α-cristobalite SiO2(101) with 4.9 Cl per nm², etch step (*O)2SiCl2 + HCl(g) → (*O)SiCl3 + *OH (HCl breaking the Si-O back bond; once the site has reacted with 1 HCl), 1.63 nm² cell by r2SCAN+rVV10 (remark: not checked against measurements) → adsorption energy before reaction (negative if bound) -0.15 eV, reaction energy (from the separated reactants to the product) 0.93 eV, reaction energy (from the separated reactants to the product, at the best site found) -0.02 eV
wurtzite ZnO with Na on 16.7% of the cation sites and B on 16.7% of the cation sites, stress-free, one quasi-random Zn32Na8B8O48 cell by r2SCAN+rVV10 → effective coordination number of O 2.3, mean bond length of O 1.671 Å
amorphous indium gallium zinc oxide with an atomic ratio of In:Ga:Zn = 2:3:1, O atom (bonded to 2 In and 1 Zn at 1.99 to 2.05 Å), pristine structure from quench run 4 by r2SCAN with semicore states (remark: such values missed their lab check; a learned potential made the glass) → quadrupole coupling C_Q of ¹⁷O 5.89 MHz
defect complex of an oxygen vacancy and an added fluorine atom near the a-ZrO<sub>2</sub>/a-Al<sub>2</sub>O<sub>3</sub> heterointerface, depth in a-Al<sub>2</sub>O<sub>3</sub> = 5.2 Å, relative to interface 1 by DFT-r2SCAN (remark: one site in one model; a nearby site is lower; a lower state of another sort isn't counted; not checked against measurements) → binding energy (positive if bound) relative to interstitial F 5.5 Å into the amorphous Al2O3 (Fermi level at mid-gap of amorphous ZrO2) 3.66 eV, binding energy (positive if bound) relative to interstitial F 5.5 Å into the amorphous Al2O3 (Fermi level at the CBM of amorphous ZrO2) -0.34 eV
reaction MoH2(EtCp)2* → MoH2(cyclo[C(CH2CH2)CHCHCHCH])(EtCp)* + H* on Mo(110) precovered with 9.1 O per nm², 1.75 nm² surface supercell by harmonic transition-state theory on RPBE//rev-vdW-DF2 (remark: an adsorbate's ring lies on the surface, and has nearly left its metal; may be too fast, as any rise to the separated fragments isn't counted) → log10 of the forward rate constant in s⁻¹ (200 °C) -3.0, log10 of the forward rate constant in s⁻¹ (300 °C) -0.5, log10 of the forward rate constant in s⁻¹ (400 °C) 1.3
β-Ga<sub>2</sub>O<sub>3</sub>, Nb-on-Ga substitution (NbGa), charge +1, spin 1/2, on the Ga site with 6 O at a mean 2.00 Å, about Cs symmetry, nucleus: Ga with 4 O at 1.82 to 1.88 Å, 3.49 Å from the atom with the most spin, mean of 2 alike by r2SCAN on HSE06 geometries (remark: rough, as it's sensitive to the k-mesh; the isotropic part lacks core polarization; in a test radical the isotropic part was over 25% off the all-electron value) → isotropic ⁶⁹Ga hyperfine coupling a 13.9 MHz, axial ⁶⁹Ga hyperfine coupling b (A∥ = a + 2b) 0.66 MHz
gaseous NiH(dmap), name: (1-dimethylamino-2-propoxo)hydridonickel by G0W0@ωB97X-D3(BJ)//ωB97X-D3(BJ) (remark: not checked against measurements) → binding energy of occupied level 7 (counted from the highest, with levels of like energy grouped) 10.4 eV, binding energy of occupied level 8 (counted from the highest, with levels of like energy grouped) 10.5 eV, binding energy of occupied level 9 (counted from the highest, with levels of like energy grouped) 10.6 eV, binding energy of occupied level 10 (counted from the highest, with levels of like energy grouped) 11.3 eV, binding energy of occupied level 11 (counted from the highest, with levels of like energy grouped) 11.4 eV, binding energy of occupied level 12 (counted from the highest, with levels of like energy grouped) 11.6 eV
indium zinc oxide (amorphous, 1 In per 2 Zn), Zn atom (bonded to 4 O; 3.46 Å from the defect) at an O vacancy (charge +2; the missing O was bonded to 4 Zn; nearest metals Zn at 2.0 Å, Zn at 2.1 Å, Zn at 2.3 Å, Zn at 2.5 Å and Zn at 3.5 Å) by DFT-r2SCAN (remark: not checked against measurements; a learned potential made the glass; includes a lasting rearrangement of the glass; without the cell's charged background, about 0.2 eV higher per unit of positive charge; with the core hole its sign may differ) → initial-state Zn 1s binding-energy shift (relative to its element's mean in the defect-free film) 0.23 eV, initial-state Zn 1s binding-energy shift (relative to the same atom without the defect) -0.01 eV
tetragonal SrTiO3 [I4/mcm], Rh on Ti's site, net spin 3 μB at charge +2 and 2 μB at charge +1 by DFT-r2SCAN (remark: depends on the cell's size; may include a distortion of the host itself; from an extrapolated curve; such values missed their lab check) → relaxation energy (charge +2, from the geometry of charge +1) 0.63 eV, Huang Rhys factor (charge +2, from the geometry of charge +1) 13
CH<sub>3</sub>* → CH<sub>2</sub>* + H* on the Al-terminated D0₂₃ ZrAl<sub>3</sub>(110) surface by RPBE//rev-vdW-DF2 (remark: not checked against measurements) → reaction energy (each species adsorbed separately) -0.04 eV
subsurface interstitial S under the Al-terminated γ-TiAl(110) surface, indices of the four-atom cell, 1.5 S atoms/nm², most stable site 2.15 to 5 Å deep by RPBE on rescaled rev-vdW-DF2 geometries (remark: the same calculation in rev-vdW-DF2 missed its lab check on pure metals; metastable, as a structure with a displaced host atom lies lower) → absorption energy (S taken from gaseous H2S minus H2, negative if exothermic) 1.11 eV, energy relative to S on the surface 2.91 eV
reaction of neutral HF with Si(OH)<sub>3</sub>-CF<sub>3</sub> in water that breaks the Si-C bond (cluster model of an as-made or post-plasma low-k film), associative attack at 1 molar etchant, with 3 more water molecules included explicitly by ωB97M-V/SMD//B3LYP-D4 (remark: this method missed its lab check) → electronic energy of the reactant complex relative to the separated reactants -43.1 kJ/mol, electronic energy of the first transition state relative to the separated reactants (Si-F forms and 2 H transfers) -25.2 kJ/mol, electronic energy of the intermediate relative to the separated reactants (adduct) -70.2 kJ/mol, electronic energy of the second transition state relative to the separated reactants (Si-C breaks and 3 H transfers) 16.9 kJ/mol, electronic energy of the product complex relative to the separated reactants -182.6 kJ/mol
gallium zinc oxide (amorphous, 2 Ga per 1 Zn), Zn atom (bonded to 5 O at 2.03 to 2.17 Å), pristine structure from quench run 3 by r2SCAN with semicore states (remark: such values missed their lab check; a learned potential made the glass) → quadrupole coupling C_Q of ⁶⁷Zn 19.9 MHz
bare anatase TiO2(101), surface O atom (bonded to 2 Ti, and to Cl of the adsorbate; 0.1 Å above the adsorbate-free surface's top heavy atom) beside reacted ClF3 (split into ClF2 (on O) and F (on Ti)), coverage 0.86 per nm² by HSE06 ΔSCF on r2SCAN+rVV10 geometries (remark: its lab check passed, but had no case like this; other products may be lower) → core-level O 1s binding energy (from the vacuum level of the adsorbate-free surface, calibrated to one measured line) 536.53 eV, core-level O 1s binding-energy shift (relative to the substrate's own line) 0.89 eV
Al(Me-amd)I adsorbed on Al-terminated Ni2Al3(10-11), Me-amd: N,N'-dimethylacetamidinate by rev-vdW-DF2 → C-C bond length within the adsorbate 1.52 Å, Al-I bond length within the adsorbate 2.54 Å
β-phase Si<sub>3</sub>N<sub>4</sub>(0001) at coverages of 6.0 NH<sub>2</sub> nm⁻² and 6.0 NH nm⁻², reaction Si-N-H* + Ti(NMe2)4 → Si-N-Ti(NMe2)3* + HNMe2 (next cycle's ligand exchange; following N-H* + SiCl4 → N-SiCl3* + HCl and then N-SiCl3* + NH3 → N-SiCl2(NH2)* + HCl and then N-SiCl2(NH2)* + NH3 → N-SiCl(NH2)2* + HCl and then N-SiCl(NH2)2* + NH3 → N-Si(NH2)3* + HCl; the grafted Si is bonded to one NH of the surface), 1.50 nm² surface cell by HSE06-D3(BJ)//r2SCAN+rVV10 with a ωB97M-V cluster correction (remark: not checked against measurements) → adsorption energy before reaction (negative if bound) -0.76 eV, reaction energy (from the separated reactants to the separated products) -0.63 eV, reaction energy (from the separated reactants to the adsorbed products, before desorption) -0.37 eV
InAlP<sub>2</sub> (space group P-4m2) in which Mg replaces 6.25% of the Al atoms (6.8×10²⁰ cm⁻³), ordered-alloy model without spin-orbit coupling, periodic arrangement of neutral dopant atoms, undoped bulk r2SCAN cell dimensions by TASK on r2SCAN geometries (remark: the same calculation in HSE06 missed its lab check) → optical effective mass along c (undoped host with as many holes in rigid bands) 0.723 m_e, optical effective mass perpendicular to c (undoped host with as many holes in rigid bands) 0.613 m_e
indium zinc oxide (amorphous, 5 In per 1 Zn), In atom (bonded to 6 O; 3.13 Å from the defect) at interstitial H (charge -1; as H on metal; nearest metals In at 1.8 Å, In at 2.3 Å, In at 2.5 Å, In at 3.1 Å and In at 3.1 Å) by HSE06 on r2SCAN geometries (remark: such values missed their lab check, which had only other elements; a learned potential made the glass; usually not the lowest form at this charge; includes a lasting rearrangement of the glass) → quadrupole coupling C_Q of ¹¹⁵In -224 MHz
unpassivated silicon (100) in the p(2×2) tilted-dimer structure, C atom (bonded to N and 3 C; C-N 1.48 Å, C-C 1.52 to 1.53 Å) of intact adsorbed SiH2(NHtBu)2, θ = 0.42 nm⁻² by r2SCAN+rVV10 (remark: at best metastable, as a reacted form is lower) → height above the adsorbate-free surface's top heavy atom 2.9 Å
melt-quenched amorphous InGaZnO<sub>4</sub> (quench rate 3 K/ps), O atom (bonded to 1 Ga and 2 Zn; to 1 Ga and 3 Zn without the defect; 2.63 Å from the defect) at an O vacancy with one H 3.4 Å away (charge -1; as H on metal; the missing O was bonded to 2 Ga and 2 Zn; the metals nearest to the vacant site are Zn at 1.3 Å, Zn at 1.6 Å, Ga at 2.3 Å, In at 2.8 Å and Ga at 3.2 Å) by DFT-r2SCAN (remark: not checked against measurements; a learned potential made the glass; it may ionize in a larger cell; metals trap two of the electrons, and in HSE06 such forms are almost never as stable as charge +1; without the cell's charged background, about 0.2 eV higher per unit of positive charge; with the core hole its sign may differ) → initial-state O 1s binding-energy shift (relative to its element's mean in the defect-free film) -0.13 eV, initial-state O 1s binding-energy shift (relative to the same atom without the defect) -0.48 eV
reaction AlH(CH3)2* → Al(CH3)2* + H* on Al-terminated RuAl(100) precovered with 1.9 tmm per nm², 1.07 nm² cell, tmm: trimethylenemethane by r2SCAN+rVV10//rev-vdW-DF2 (remark: this method puts whole depositions too far uphill) → reaction energy (each species adsorbed separately) 0.92 eV
clean Rh(111), C atom (in C5H4; bonded to 2 C, and to 3 Rh of the surface) of the adsorbed product of the step C5H5* → C5H4* + H* (earlier: Cp is adsorbed alone), θ = 1.01 nm⁻² by r2SCAN ΔSCF on r2SCAN+rVV10 geometries (remark: not checked against measurements; the product may have lower forms) → core-level C 1s binding-energy shift (relative to C bonded to H and 2 C in gaseous CpH, C-C 1.35 to 1.46 Å, after adding the adsorbate-free surface's work function) -1.40 eV, initial-state part of the C 1s shift (relative to C bonded to H and 2 C in gaseous CpH, C-C 1.35 to 1.46 Å, after adding the adsorbate-free surface's work function) 2.44 eV, final-state (screening) part of the C 1s shift (relative to C bonded to H and 2 C in gaseous CpH, C-C 1.35 to 1.46 Å, after adding the adsorbate-free surface's work function) -3.84 eV
Ge(111), with one H on each top Ge atom, after adsorbing 9.6 H per nm², 1.25 nm² cell by r2SCAN+rVV10 (remark: a rebuilt layer, which a real surface needn't reach; from a provisional projection) → mean ICOHP of the intact back bonds to Ge before the modification (surface Ge bonded to 1 H of the added atoms) -5.27 eV, mean ICOHP of the intact back bonds to Ge after the modification (surface Ge bonded to 1 H of the added atoms) -5.34 eV
α-Al<sub>2</sub>O<sub>3</sub> [R-3c, No. 167], La-on-Al substitution next to a C-on-O substitution (LaAl–CO), in the q = 0 charge state by DFT-r2SCAN (remark: such values missed their lab check) → initial-state O 1s binding-energy shift from the perfect crystal (one atom 2.5 Å from the defect's centre) -0.29 eV, initial-state O 1s binding-energy shift from the perfect crystal (one atom 2.6 Å from the defect's centre) -0.62 eV, initial-state O 1s binding-energy shift from the perfect crystal (one atom 2.7 Å from the defect's centre, the lower in value of 2 sorts there) -0.41 eV, initial-state O 1s binding-energy shift from the perfect crystal (one atom 2.7 Å from the defect's centre, the higher in value of 2 sorts there) 0.48 eV, initial-state O 1s binding-energy shift from the perfect crystal (one atom 2.8 Å from the defect's centre) 1.16 eV, initial-state O 1s binding-energy shift from the perfect crystal (one atom 2.9 Å from the defect's centre) -0.40 eV
Ta<sub>2</sub>N [P-31m, No. 162], S hopping between interstitial positions, ground state S on an N site with that N atom ejected, highest saddle for diffusion in the (001) plane, S coordinated by 6 Ta and 2 N, host Ta relaxed off lattice sites by DFT-r2SCAN → shortest S-Ta distance 2.21 Å, shortest S-N distance 2.75 Å, distance of S from the nearest ideal Ta site (a vacated one) 1.50 Å, length of S's hop 3.05 Å
titanium interstitial in methylated silica glass (SiCOH) with two methyls per three silicon atoms, mean over the most stable site of each cell by DD-PBE0 on r2SCAN geometries (remark: not checked against measurements; the glass is a bond-switching model) → transition level above valence band (+2/+1) 5.61 eV
Mo at the symmetric Σ3 (111)[1-10] tilt GB in body-centered cubic W, substitutional (W replaced), solute loading 2.87 atoms per nm² by DFT-r2SCAN → shortest Mo-W distance 2.69 Å, Bader charge of the Mo solute 0.18 e, expansion normal to the boundary, relative to the clean one -0.02 Å
organosilica glass (SiCOH) with equimolar CH3 and Si (model composition Si<sub>22</sub>C<sub>22</sub>O<sub>33</sub>H<sub>66</sub>), reaction Si-O + H2S → Si-SH + H-O of one molecule with one Si-O bond, reactant complex at a single typical site: bond length 1.62 Å, Si under attack with 3 O and 1 C neighbors, departing O with 2 Si neighbors and a bond angle of 148° by r2SCAN+rVV10 (remark: the glass is a bond-switching model) → distance from the attacked Si to the leaving O 1.62 Å, distance from the attacked Si to the molecule's S 4.17 Å, distance from the molecule's S to the transferred H 1.35 Å, distance from the leaving O to the transferred H 2.18 Å
zinc blende GaP, Ti-on-Ga substitution (TiGa), charge 0, spin 1/2, about D2 symmetry, nucleus: P with 4 Ga at 2.36 Å, 5.96 Å from the atom with the most spin, mean of 4 alike by DFT-HSE06 → net spin on the atom (in its Voronoi cell) -0.002 electrons, net p spin on the atom (in its PAW sphere) -0.001 electrons
one hydrogen atom on suspended defect-free monolayer 1H-MoS<sub>2</sub>, at the point of landing by r2SCAN+rVV10 → theoretical gap between the filled and empty levels at Γ (in a periodic sheet of 81 atoms) 0.85 eV
gas-phase ligand exchange Ni(tmeda)Cl2 + SiH2I2 → Ni(tmeda)ClI + SiH2ClI, tmeda: tetramethylethylenediamine by ωB97M-V//ωB97X-D3(BJ) (remark: not checked against measurements) → reaction enthalpy at 298 K -31.0 kJ/mol, Gibbs energy of reaction at 100 °C and 1 bar -33.3 kJ/mol, Gibbs energy of reaction at 200 °C and 1 bar -33.7 kJ/mol, Gibbs energy of reaction at 300 °C and 1 bar -34.1 kJ/mol, Gibbs energy of reaction at 400 °C and 1 bar -34.5 kJ/mol
reaction SiH<sub>3</sub>N(CH<sub>3</sub>)<sub>2</sub>* → N(CH<sub>3</sub>)<sub>2</sub>* + SiH<sub>3</sub>* on Mo/Si-terminated tetragonal MoSi<sub>2</sub>(110) by optB88-vdW//rev-vdW-DF2 (remark: not checked against measurements) → reaction energy (each species adsorbed separately) 0.20 eV